| compound | symmetry | method | maximum site-projected spin moment [Bohr magnetons] |
|---|---|---|---|
| GaSmSe₂ | Pm | HISS | 5.101 |